| Formula | Space group | System | Functional | Magnitude of the C displacement from its lattice site for defect charge +1 [Å] |
|---|---|---|---|---|
| beta-Si<sub>3</sub>N<sub>4</sub> | P6<sub>3</sub>/m | carbon substitutional on silicon (C<sub>Si</sub>) | DD-RSH-CAM | 0.68 |